Within DFT (PBEsol), the (100) surface of HfCrN (P4/nmm) (7.7 Å film) (remark: doubtful) is found to have a surface energy γ of 3.19 J/m2.

A Ge-for-As substitution (GeAs) (site 2 of 3) in orthorhombic La2AgCu3As4 (C222) (sublattice concentration 1/12) was studied in DFT-LDA (remark: doubtful: it includes the strain energy of another functional's geometry), where its ΔE_sub equals 0.20 eV.

orthorhombic Sc2BiSbO8 (Immm) was studied in r2SCAN meta-GGA, where its bulk modulus B equals 179 GPa.

A Te-for-Se substitution (TeSe) (3-fold site) in monoclinic Sb8Se3 (C2/m) (sublattice concentration 1/9) was studied in r2SCAN+D3(BJ), where its ΔE_sub equals 0.21 eV.

rhombohedral KInSbH (R3m) was studied in DFT (PBEsol), where its electron band mass equals 0.07 m_e.

Within SCAN, zinc-blende MnSe is found to have a magnetization M of 2.50 μ_B/atom.

Within DFT (PBEsol), a (110) slab of tetragonal ordered Hf0.8Ti0.2N (I4/m) (10.0-Å-thick slab) is found to have a surface energy γ of 2.52 J/m2.

Within HSE06 hybrid DFT, a (11-20) slab of rhombohedral ZnIn4P4S (R3m) (4.1-Å-thick slab) is found to have a calculated direct band gap of 2.557 eV.

Within PET-MAD-S 1.6 (machine-learned potential), monoclinic Zr8Pd5Pt3Sn2Ge2Si4 (Cm) is found to have a highest Gamma-point phonon wavenumber of the calculated cell of 300.7 cm^-1 and a ΔE_mix vs. Pm Zr4Pt4SnGeSi2 and Pm Zr4Pd4SnGeSi2 of 4.290 meV per atom.

A neutral N-on-B antisite in CsBC4N4 (I41/a) (40-atom cell, from the pure elements) was studied in r2SCAN meta-GGA, where its ΔEf equals 2.91 eV.

Within MACE-MPA-0 (machine-learned potential), neutral N in an interstitial position (N_i) in cubic MnPdNi4 (F-43m) (24-atom simulation cell, with respect to the elemental phases) is found to have a ΔEf of 0.79 eV.

Within HSE06 hybrid DFT, the (110) surface of SrO2 (Immm) (9.1 Å film) is found to have a surface energy γ of 0.44 J/m2.